Calculated properties

At the AM05 level, AlVSc$_{2}$O$_{6}$ (R3, #146) (remark: doubtful: it includes the strain energy of another functional's geometry) shows an enthalpy of formation of -3.07 eV/atom. According to GGA-PBEsol, BaCaY4O8 (F-43m) has a static dielectric constant ε$_{0}$ of 14.4. According to HSE06+D3(BJ), WSBr$_{4}$ (P-1, #2) (cell parameters taken from WSCl$_{4}$) has a theoretical min. direct gap of 2.077 eV, a hole effective mass (harmonic mean over directions) of 1.138 m_e and a median ħω of optical transitions of 4.503 eV. According to LDA, CuAg$_{7}$ (C2/m, #12) has an average DOS within approximately ±0.2 eV of the Fermi level of 0.252 states/eV per atom. According to rev-vdW-DF2, a freestanding sheet of SnS$_{2}$ has an IP of 6.93 eV. At the r²SCAN+D3(BJ) level, triclinic C₁₂H₁₆Cl₂AuN₄O₈ (No. 2) shows an average DOS within approximately ±0.4 eV of the Fermi level of 0.066 states/eV per atom. According to HSE, Ta$_{3}$TiC$_{2}$Pb$_{2}$ (P3m1, #156) (remark: without LO-TO splitting) has a highest phonon wavenumber at q = 0 (without LO–TO splitting) of 670 cm⁻¹. At the GGA-PBEsol level, wolframite-type NbFeO$_{4}$ ((001) in-plane biaxial strain of +2%, no out-of-plane cell relaxation) shows a m$_{e}$* of 2.54 m_e. At the r²SCAN level, Ir2Ga5 (C2/c) (-3% uniaxial strain along [010]) shows a mean atomic volume of 16.0 Å3/atom. At the GW (G₀W₀@PBE) level, CaO2 (C2/c) shows a theoretical energy gap of 6.09 eV. At the r²SCAN level, Ni$_{4}$Au$_{3}$ (C2/m, #12) (in the ferromagnetic phase) shows an enthalpy of formation of 0.12 eV/atom. At the r²SCAN+D3(BJ) level, H$_{4}$GeNCl$_{3}$ (R3, #146) shows a mean atomic volume of 17.5 Å3/atom.